With PBEsol + transition-state theory with r2SCAN vibrations, we obtain for RhAl (rhodium aluminide) [Pm-3m, no. 221] (ideal stoichiometry) (remark: the same calculation in r2SCAN missed its lab check on diffusion in compounds; a lower path may exist) a Arrhenius activation energy at 300 °C of the net-transport (not tracer) diffusivity of whole formula units of 4.00 eV, a log10 of the net-transport (not tracer) diffusivity of whole formula units in cm²/s at 100 °C of -55.9, a log10 of the net-transport (not tracer) diffusivity of whole formula units in cm²/s at 300 °C of -37.1 and a log10 of the net-transport (not tracer) diffusivity of whole formula units in cm²/s at 400 °C of -31.8.
With r2SCAN+rVV10, we obtain for the etch step F2(g) → F (on 1 Hf and 1 O) + F (on 2 Hf) (F2 breaking its F-F bond) on pristine monoclinic HfO2(001) (1.06 nm^2 surface supercell) (remark: the surface is metastable, as it has a lower form) a zero-point correction to the reaction energy (from the separated reactants to the product) of 0.06 eV.
With ωB97M-V/C-PCM//B3LYP-D4, we obtain for the aqueous reaction H3PO4 + [Ga(OH)3(NH2)]⁻ → NH3 + [P(O)(OH)2(OGa(OH)3)]⁻ (purely implicit solvation in pure water, undissociated molecules at 1 M) (remark: checked against only a few measurements) a Gibbs energy of reaction at 25 °C of -117.5 kJ/mol.
With LAK on r2SCAN geometries, we obtain for an O atom (of a hydroxyl; neighbours In at 2.14 Å (which has 6 O), In at 2.19 Å (6 O), In at 2.39 Å (6 O); H at 0.989 Å; 0.99 Å from the defect) at an O vacancy holding two H (charge +2; as one H on metal and a hydroxyl; the missing O was bonded to 4 In; nearest metals In at 2.0 Å, In at 2.1 Å, In at 2.4 Å, In at 2.6 Å and In at 3.5 Å) in amorphous In-Zn oxide (In:Zn = 1:1) (remark: such values missed their lab check; a learned potential made the glass) a quadrupole coupling C_Q of ¹⁷O of -5.02 MHz and a field-gradient asymmetry η of 0.57.
With r2SCAN+rVV10, we obtain for the clean Al(100) surface after uptake of 9.4 O atoms/nm² (1.27 nm^2 surface supercell) (remark: a rebuilt layer, which a real surface needn't reach; from a provisional projection) a mean O-Al ICOHP (added O bonded to 3 Al) of -5.24 eV and a mean O-Al bond order ICOBI (added O bonded to 3 Al) of 0.52.
With LC-ωPBE-D3(BJ)/SMD//B3LYP-D4, we obtain for Si-Ge scission by HF with HCl (aqueous, SiGe modeled as the cluster Si(GeH3)(OH)2-GeH3) (3 additional explicit water molecules, 1 M preassociated etchant, alternative associative pathway, not the lowest path found) (remark: this method missed its lab check; ωB97M-V's barriers for Ge and SiGe are far above those from measured etch rates) a Gibbs energy barrier at 25 °C (largest rise from the reactants or any minimum reached first) of 102.5 kJ/mol.
With r2SCAN-D4//ωB97X-D3(BJ), we obtain for the gas-phase dissociative ionization e⁻ + NiCp(OH) → Ni(OH)⁺ + Cp + 2 e⁻ (remark: not checked against measurements) a thermochemical threshold energy at 0 K of 11.98 eV.
Calculations on the reaction Si(OH)(OtBu)3 → Si(OH)(OtBu)2* + OtBu* (Si(OH)(OtBu)3 = tris(tert-butoxy)(hydroxy)silane) on bare Mo(110) (1.12 nm² cell, gas at 10 Pa) with transition-state theory on r2SCAN+rVV10 (remark: this method missed its lab check on sticking probabilities; crowded by its periodic images; the adsorbed molecule has a nearly broken bond; with estimated vibrations) yield a Arrhenius activation energy of the reaction from the adsorbed state (250 °C) of 0.24 eV, a log10 of the prefactor of the reaction from the adsorbed state in s⁻¹ (250 °C) of 12.6 and a log10 of the rate constant of the reaction from the adsorbed state in s⁻¹ (250 °C) of 10.3.
With B3LYP-D4/C-PCM with 12 explicit outer waters, we obtain for aqueous [CdCl4]²⁻ (tetrahedral, singlet) a mean bond length from Cd to Cl of 2.527 Å, a number of hydrogen bonds donated to the outer waters of 0.00 and a number of hydrogen bonds accepted from the outer waters of 10.
With CCSD(T)//ωB97X-D3(BJ), we obtain for the gas-phase dissociative ionization e⁻ + AlH2(NEt2) → AlH(NEt2)⁺ + H + 2 e⁻ (remark: not checked against measurements) a thermochemical threshold energy at 0 K of 9.76 eV.
With rev-vdW-DF2, we obtain for the surface reaction SiCl2OH_ads → SiCl2_ads + OH_ads on Mo3Si(110), Si termination (remark: not checked against measurements) a reaction energy (each species adsorbed separately) of 0.36 eV.
Calculations on the step with initial state cyclo[CCCHCHCHCH]* and final state CCHCHCHCHC* on Ru (10-11) with r2SCAN+rVV10//rev-vdW-DF2 (remark: the same calculation in rev-vdW-DF2 missed its lab check) yield an activation barrier from the adsorbed reactant of 1.32 eV.
Calculations on Si-site Cl at the coincidence heterointerface of CoSi2(111) (Si termination) with TaN(0001) (WC prototype, N termination) (one solute atom per 0.86 nm², with TaN strained -2.2% and -2.2% to fit a 7:12 surface-cell match at 10.9° rotation) with DFT (r2SCAN) (remark: this method missed its lab check; an idealized interface, with no sites tried inside the TaN; a lower structure may exist; the clean interface may be only metastable; the conductor would break within itself first; the fracture surfaces are metastable) yield a Rice-Wang change in the work of separation per solute atom (negative if embrittling) (solute on the CoSi2 fracture surface) of -2.24 eV and a change in the work of separation per area (solute on the CoSi2 fracture surface) of -0.42 J/m².
With rev-vdW-DF2, we obtain for the elementary step CHCHCHCHC* + * → CHCHCCHC* + H* on Co(0001) (remark: this method missed its lab check) an activation barrier from the adsorbed reactant of 0.57 eV.
Calculations on the surface reaction SiHI2_ads → SiI2_ads + H_ads on NiSi(111), Ni/Si termination with harmonic transition-state theory on rev-vdW-DF2 (remark: this method missed its lab check on barriers; the surface itself rearranges; no saddle, as the path falls straight to the products) yield a log10 of the forward rate constant in s⁻¹ (200 °C) of 10.7, a log10 of the forward rate constant in s⁻¹ (300 °C) of 11.2 and a log10 of the forward rate constant in s⁻¹ (400 °C) of 11.4.
With DFT (r2SCAN), we obtain for an O atom (bonded to 1 In, 1 Ga and 1 Zn; 3.05 Å from the defect) at interstitial H (charge -1; as H on metal; nearest metals Zn at 1.6 Å, Zn at 1.7 Å, Ga at 2.5 Å, Ga at 2.8 Å and In at 3.5 Å) in amorphous InGaZnO4 (remark: not checked against measurements; a learned potential made the glass; usually not the lowest form at this charge; includes a lasting rearrangement of the glass; without the cell's charged background, about 0.2 eV higher per unit of positive charge; with the core hole its sign may differ) an initial-state O 1s binding-energy shift (relative to its element's mean in the defect-free film) of -0.63 eV and an initial-state O 1s binding-energy shift (relative to the same atom without the defect) of -0.35 eV.
With r2SCAN+rVV10, we obtain for a C atom (bonded to H and 2 C, and to 2 W of the surface; one of 2 alike) of intact adsorbed pyrrole on bare (110)-oriented tungsten surface (coverage 0.88 × 10¹⁴ cm⁻²) a bond length C-H of 1.08 Å, a shortest bond length C-C of 1.48 Å, a longest bond length C-C of 1.49 Å, a shortest bond length C-W (to the surface) of 2.38 Å, a longest bond length C-W (to the surface) of 2.45 Å and a height above the adsorbate-free surface's top heavy atom of 2.1 Å.
Calculations on the gas-phase reaction LaCl3(OMe2) → LaCl3 + Me2O with a collision-limit estimate on CCSD(T)//PBE0-D3(BJ) (remark: not checked against measurements) yield a log10 of an upper bound on the high-pressure rate constant in s⁻¹ (200 °C) of 4.5, a log10 of an upper bound on the high-pressure rate constant in s⁻¹ (300 °C) of 6.8 and a log10 of an upper bound on the high-pressure rate constant in s⁻¹ (400 °C) of 8.5.
Calculations on the dissociation of adsorbed NH3 into adsorbed NH2 and H on the Ir(111) surface precovered with 1.9 MeCp ligands per nm² (cell cross-section 1.61 nm^2) with harmonic transition-state theory on rev-vdW-DF2 (remark: this method missed its lab check on clean surfaces' barriers; any barrier to entering the layer is left out) yield a log10 of the reaction probability per collision from the gas (300 °C, if the layer doesn't block it) of -3.9.
Calculations on Ge (Fd-3m) with Tl on 1.56% of the Ge sites (6.8×10²⁰ cm⁻³) (periodic array of neutral dopants, at the undoped r2SCAN lattice, no spin-orbit coupling, conduction band edge taken at L) with DFT (r2SCAN) (remark: the same calculation in HSE06 missed its lab check) yield a rise of the absorption edge of 0.510 eV, an optical effective mass of the holes of 0.289 m_e and a unscreened plasma energy of 1.81 eV.
Calculations on F_O in amorphous In-Ga-Zn-O (In:Ga:Zn = 1:4:1) (Fermi level at the CB minimum, reservoirs ½F2 and ½O2) with hybrid DFT (HSE06) (remark: a learned potential made the glass; not checked against measurements) yield a standard deviation over sites of the formation energy (charge +1) of 0.43 eV.
With LAK on r2SCAN geometries, we obtain for an O atom (bonded to 1 Ga and 3 Zn; 3.40 Å from the defect) at an O vacancy (charge 0; the missing O was bonded to 1 In and 2 Zn; nearest metals In at 1.8 Å, Zn at 1.8 Å, Zn at 2.2 Å, Zn at 2.8 Å and In at 3.4 Å) in a-InGaZnO (In:Ga:Zn = 1:1:2) (remark: such values missed their lab check; a learned potential made the glass) a quadrupole coupling C_Q of ¹⁷O of 2.96 MHz.
With r2SCAN+rVV10, we obtain for the reaction Zr(Me2amd)* + 3 F* → ZrF3(Me2amd)(g) (Me2amd = N,N'-dimethylacetamidinate) at the added Zr atom (originally bonded to 6 F) on β-ZrF4(100) with one extra ZrF4 unit (1.54 nm^2 surface supercell) (remark: not checked against measurements) a desorption energy of the etch product of 2.81 eV.
Calculations on the reaction COH(a) → CO(a) + H(a) on Al-terminated γ-TiAl(110) with RPBE//rev-vdW-DF2 yield an activation barrier from the adsorbed reactant of 0.81 eV.
With rev-vdW-DF2, we obtain for the reaction Ta(CH3OH)(CH3O)2(NH)* → Ta(CH3O)2(NH)* + CH3OH* on N-terminated ε-TaN(10-11) (remark: this method missed its lab check) an activation barrier from the adsorbed reactant of 0.49 eV.
Calculations on B2 ScRu (at the r2SCAN equilibrium geometry) with DFT (PBEsol) yield a mean Fermi velocity of 6.97 ×10⁵ m/s.
With scalar-relativistic CCSD(T), we obtain for the Mg–Hf pair (neutral atoms, isolated) (energies in the center-of-mass system, collision at zero impact parameter, lowest state found) (remark: not checked against measurements; lacks spin-orbit coupling, which matters here; less sure, as one determinant describes the pair poorly) a distance of closest approach (at 1 eV) of 2.317 Å.
Calculations on Al on Si's site in alpha-quartz SiO2 [P3221] (charge 0, spin 1/2, about C1 symmetry, nucleus: Si with 4 O at 1.60 to 1.62 Å, 3.56 Å from the atom with the most spin) with hybrid DFT (HSE06) (remark: HSE06, which gave the structure, may spread the hole too far; the isotropic part lacks core polarization) yield an isotropic ²⁹Si hyperfine coupling a of 2.61 MHz and an axial ²⁹Si hyperfine coupling b (A∥ = a + 2b) of -0.36 MHz.
With r2SCAN+rVV10, we obtain for the ligand transfer F* + Al(CH3)3 → CH3* + AlF(CH3)2, which hands CH3 to a top Li atom (originally bonded to 5 F) on (100) LiF surface (1.18 nm^2 surface supercell) a zero-point correction to the adsorption energy before reaction of 0.01 eV.
With PBEsol + Kubo-Greenwood, we obtain for randomly placed C atoms on Si sites in WSi2 [I4/mmm] (3.2 per 100 lattice sites, or 5% of the Si sites, atoms at rest, averaged over directions) (remark: not checked against measurements; over 15% unsure, as the sampled cells differ; the extrapolation to zero broadening is over 20% unsure; the cells have too few levels near the Fermi level for a sure extrapolation; the host has few or slow carriers, so it may be off severalfold; many defects may have changed form on relaxing) a residual resistivity of 29.8 μΩ cm and a residual resistivity per defect concentration of 9.4 μΩ cm per % of sites.
With DFT (r2SCAN), we obtain for an interstitial N2 molecule in 5:1:6 amorphous In-Ga-Zn oxide (ratio In:Ga:Zn) (at a site beside a void where it rests at charge 0 as an N2 molecule, with N bonded to Zn at 2.42 Å, and N bonded to Zn at 2.36 Å, Fermi level at the conduction band minimum, against N2 gas) (remark: a learned potential made the glass; not checked against measurements; without dispersion; one site in one model; includes a lasting rearrangement of the glass) a formation energy (charge 0) of 1.44 eV.
Calculations on the Ti interstitial in 4H-silicon carbide [P6_3mc, no. 186] (4H polytype, charge +2, spin 1, about C3v symmetry, nucleus: Si with 4 C at 1.78 to 2.05 Å and 1 Ti at 2.22 Å, 2.22 Å from the atom with the most spin, mean of 3 alike) with r2SCAN on HSE06 geometries (remark: the isotropic part lacks core polarization) yield an isotropic ²⁹Si hyperfine coupling a of -2.43 MHz and an axial ²⁹Si hyperfine coupling b (A∥ = a + 2b) of -3.63 MHz.